Computed values

1. Ta2Nb7 [C2/m], at 6 GPa: r2SCAN meta-GGA near-Fermi-level density of states (DOS, window half-width ≈ 0.2 eV) 1.328 states/eV per atom
2. Al2LiAgO4 [P-6m2]: r2SCAN meta-GGA calculated E_g^dir 3.607 eV
3. C20H17ClN2O4 [P1], at 3 GPa: HSE06+D3(BJ) calculated E_g^dir 3.916 eV
4. Ba2PtO2F2 [I4/mmm]: DFT (PBEsol) cell volume per atom 17.0 Å³ per atom
5. Ni4Cu5In3 [P3m1]: r2SCAN meta-GGA cell volume per atom 13.2 Å³ per atom
6. NbMo2O6 [P42/mnm], (100) in-plane biaxial strain of -3%: r2SCAN meta-GGA near-Fermi-level density of states (DOS, window half-width ≈ 0.4 eV) 0.347 states/eV per atom, E_strain 18.26 meV/atom, mean in-plane normal stress in the tension-positive convention -8.276 GPa
7. Sc2NbAs3 [I4/mmm]: PET-OMat-S (machine-learned potential) (remark: without LO-TO splitting) highest phonon wavenumber at q = 0 (without LO–TO splitting) 259 cm-1
8. Ag2In2Te3S [C2]: DFT (PBEsol) avg. 1NN shell distance (Ag site) 2.491 angstrom